According to HSE06 on r2SCAN+rVV10 geometries, polar orthorhombic (Pca21) Hf0.5Zr0.5O2 with Ba on 3.12% of the cation sites and compensating vacancies on 1.56% of the O sites ((111) film at -1% biaxial strain, one quasi-random Zr16Hf15BaO63 cell, uniform polarization reversal with the polar and spacer layers swapping roles) (remark: not checked against measurements) has an energy barrier for polarization reversal of 55.6 meV per formula unit.